r²SCAN predicts that the (0 1 1) V₆CrMn surface in Amm2 (terminated by 2 V, with 2 V and VCr beneath) has a work function of 4.06 eV.